YBeAlO4 (space group Pnma, no. 62)
functional: r²SCAN
formation energy from the elements: -3.40 eV per atom

Re10OsC3N2 (space group P-6m2, no. 187)
functional: r²SCAN
formation energy from the elements: -0.07 eV per atom

cubic BaFeO3
functional: r²SCAN
formation energy from the elements: -2.20 eV per atom

LiTaIr2 (space group Fm-3m, no. 225)
functional: r²SCAN
formation energy from the elements: -0.68 eV per atom

Ni3SiBi2 (space group P6_3/mmc, no. 194)
functional: r²SCAN
formation energy from the elements: -0.21 eV per atom

TlRhGeSeS3 (space group R-3, no. 148)
functional: r²SCAN
formation energy from the elements: -0.49 eV per atom

L12 Pt3Pb (space group Pm-3m)
functional: r²SCAN
formation energy from the elements: -0.12 eV per atom

Zr6In3C4 (space group P63/mmc), no spin
functional: r²SCAN
formation energy from the elements: -0.84 eV per atom

Na4In3GaGe4Se16 (space group P-4, no. 81)
functional: r2SCAN+rVV10
formation energy from the elements: -0.70 eV per atom

TiGe3O8 (space group C2)
functional: HSE06
formation energy from the elements: -2.04 eV per atom

GePBr (space group Pnma, no. 62)
functional: r²SCAN
formation energy from the elements: -0.29 eV per atom

Ti2MoB6 (space group P6/mmm, no. 191)
functional: r²SCAN
formation energy from the elements: -0.87 eV per atom

Pb18Ti5TeO36 (space group Cm, no. 8)
functional: r2SCAN+rVV10
formation energy from the elements: -1.65 eV per atom

TlCrGeSeS3 (space group P2_1/m, no. 11)
functional: r²SCAN
formation energy from the elements: -0.62 eV per atom

NaGdNiWO6 (space group P21)
functional: HSE06
formation energy from the elements: -2.42 eV per atom

ScZrAsP (space group P4/nmm)
functional: r2SCAN+rVV10
formation energy from the elements: -1.57 eV per atom

SrNb2Se4 (space group Pbcm, no. 57)
functional: r2SCAN+rVV10
formation energy from the elements: -1.40 eV per atom

Ru(CO)2(CN)2 (space group R-3m, no. 166)
functional: r²SCAN
formation energy from the elements: -0.26 eV per atom

ThSnGe (space group Cmcm, no. 63)
functional: r²SCAN
formation energy from the elements: -0.66 eV per atom

YBi(BO3)2 (space group Pmn2_1, no. 31)
functional: r²SCAN
formation energy from the elements: -2.62 eV per atom

Sr4RuO6 (space group R-3c, no. 167)
functional: r2SCANh
formation energy from the elements: -2.59 eV per atom

Ba2CoSbO6 (space group Amm2, no. 38)
functional: r2SCAN+U
formation energy from the elements: -2.24 eV per atom

ZrTa2SnC2 (space group R-3m, no. 166)
functional: PBEsol
formation energy from the elements: -0.67 eV per atom

Er2O2Se (space group P-3m1)
functional: r²SCAN
formation energy from the elements: -3.48 eV per atom